Crystal & System & Method & Remark & avg. ICOHP (Cu–Cu back bonds, intact), before modification, surface Cu binding 2 added O [eV] & ICOHP_avg,after of retained Cu–Cu back bonds for surface Cu coordinated by 2 added O [eV] \\
\hline
Cu(100) surface carrying 15.8 adsorbed oxygen atoms per nm², with no termination before adsorption & A = 1.01 nm² per surface cell & r2SCAN+rVV10 & a rebuilt layer, which a real surface needn't reach; from a provisional projection; r2SCAN+rVV10's magnetism here may be an artefact & -0.87 & -0.62 \\